First-principles data

| formula | symmetry | system | functional | remark | result |
|---|---|---|---|---|---|
| LaSeI | Pmmn | wavelength: 193, thickness: 2000, diameter: 50, bias: 3, gap: HSE06, bands: semilocal | a photodiode's simulation (drift-diffusion, with HSE06's gap and AMSET on r2SCAN's bands) | - | PD bandwidth 0.72 GHz; QE at 193 nm 100 %; bandwidth-efficiency product 0.72 GHz; saturation current density J_sat 39.3 A/cm² |
| Hg3CrO6 | P-1 | - | a photodiode's simulation (drift-diffusion, with HSE06's gap and AMSET on r2SCAN's bands) | - | PD bandwidth 0.67 GHz; bandwidth-efficiency product 0.67 GHz; saturation current density J_sat 43.7 A/cm²; QE at 355 nm 100 % |
| Mg3TeO6 | R-3 | wavelength: 213, thickness: 1200, diameter: 40, bias: 3, gap: HSE06, bands: semilocal, electron mobility: 36 | a photodiode's simulation (drift-diffusion from r2SCAN and HSE06, with an input set by hand) | with an input set by hand | PD bandwidth 6.5058 GHz; QE at 213 nm 100 %; bandwidth-efficiency product 6.49 GHz; saturation current density J_sat 1023.4 A/cm² |
| Bi3InSe6 | R3m | - | a photodiode's simulation (drift-diffusion, with HSE06's gap and carriers and r2SCAN+rVV10's spectrum) | - | PD bandwidth 7.07 GHz; bandwidth-efficiency product 7.04 GHz; saturation current density J_sat 1063.0 A/cm²; QE at 980 nm 100 % |